| Compound | Symmetry | Case | Functional | Remark | Result |
|---|---|---|---|---|---|
| Ca1 O3 Ti1 | Pm-3m, #221 | same cell size and shape as PbTiO3 | LDA | without LO-TO splitting | top optical phonon 538 cm-1 |
| S2 V1 | - | atomically thin sheet | PBE | - | mean in-plane Young's modulus of the sheet 91.80 N/m; largest spin moment on one atom 0.882 μB |
| K4AgAuSbAs | Cm | -0.75% biaxial strain in the (001) plane | PBEsol | - | volume 30.7 Å³/atom |
| ordered Sc0.5Al0.5N | Cm, #8 | biaxial ε∥ = -1.5%, (010) plane | r²SCAN | - | calculated band gap 3.66 eV |
| Nb1 Ru1 | P4/mmm, #123 | uniaxial strain ∥ [110]: +1.2% | PBE | - | density of states within about 0.2 eV of the Fermi level 1.205 states/eV per atom; mean Fermi velocity 4.451 10⁵ m/s; uniaxial stress, positive in tension 1.798 GPa |
| cubic Cs2ZrI6 | - | biaxial ε∥ = -1.6%, (001) plane | PBE0@PBE | - | calculated smallest direct gap 3.544 eV |
| ThZr2O6 | P-31m | - | SevenNet-0 (machine-learned potential) | - | bulk modulus 154 GPa |
| Cd1 In1 O4 Sc1 | R3m, #160 | +2.4% (0001) biaxial strain, out-of-plane dimension fixed | PBEsol | - | mean distance to the nearest neighbour 2.142 Å; shortest distance from In to its first shell of neighbours 2.268 Å; longest distance from In to its first shell of neighbours 2.282 Å |
| Ba1 Cu1 O2 | Pmma, #51 | - | MACE-MPA-0 (machine-learned potential) | - | elastic Debye temperature 303.4 K |
| Al2 As6 In5 P1 | Imm2, #44 | -1.5% (001) biaxial strain, out-of-plane dimension fixed | PET-OMat-S+D3(BJ) (machine-learned potential) | - | energy relative to the unstrained cell 5.084 meV/atom; mean in-plane stress, positive in tension -2.139 GPa |
| ordered MgTi0.5Hf0.5O3 | R3, #146 | - | MACE-MPA-0 (machine-learned potential) | - | volume 11.2 Å³/atom |
| Cr2 O6 Rb1 Y1 | P4/mmm, #123 | uniaxial strain ∥ [100]: -3.6% | RPBE | - | density of states at the Fermi level 0.483 states/eV per atom; spin polarisation near the Fermi level 100 %; largest spin moment on one atom 1.901 μB |